DFT results

At the DFT (r2SCAN) level, In₂Zn₃Y₃ (Cmcm) shows a resistivity times mean free path along worst axis of 31.1 ×10⁻¹⁶ Ω m² and a spin polarisation of current of 6 %. At the DFT (r2SCAN) level, Al₃Sc₅C₄ (P4/mbm) shows a resistivity times mean free path along worst axis of 41.5 ×10⁻¹⁶ Ω m². At the DFT (r2SCAN) level, InPt₂Ba₃O₉ (P6₃/mmc) shows a resistivity times mean free path along worst axis of 92.5 ×10⁻¹⁶ Ω m² and a spin polarisation of current of -56 %. According to DFT (r2SCAN), ZnCo₂FeC (C2/m) has a resistivity times mean free path along worst axis of 34.0 ×10⁻¹⁶ Ω m². According to DFT (r2SCAN), MgFeSn2 (Cmcm) has a resistivity times mean free path along worst axis of 27.2 ×10⁻¹⁶ Ω m². At the DFT (r2SCAN) level, Ga₃Ag₂ (Fdd2) shows a resistivity times mean free path along worst axis of 13.8 ×10⁻¹⁶ Ω m². According to r²SCAN+rVV10, Ba6RhAu (C2/m) has a resistivity times mean free path along worst axis of 64.9 ×10⁻¹⁶ Ω m². According to DFT (r2SCAN), La3NiGa10 (Pmmm) has a resistivity times mean free path along worst axis of 70.7 ×10⁻¹⁶ Ω m².